Simulation summary

crystal, symmetry, case, theory, volume [A^3/atom]
Zr3Pd4In2, P-3m1, external pressure of 6 GPa, MACE-MPA-0 (machine-learned potential), 17.9
BaLiPt, P4/nmm, -, SOGGA, 23.1
Sn3S4Te2, P3m1, -, r2SCAN+D3(BJ), 25.6
MnRu4Pb3, I4/mmm, -, MACE-MPA-0 (machine-learned potential), 17.2